DFT results

We ran r²SCAN on the hexagonal ScTa₂AlB₄(10-16) surface (P6₃/mmc) and found that its surface energy is 2.9 J/m2.
We ran G0W0 with spin-orbit coupling on La2Y2O4TeF2 (I4/mmm) and found that its calculated band gap is 3.5 eV.
When tetragonal BaGa₂Te₄ (I422) is calculated with HSE, the formation energy is -0.9 eV/atom.
When ScCrO3 (R3c) is calculated with HSE, the volume is 10 Å³/atom.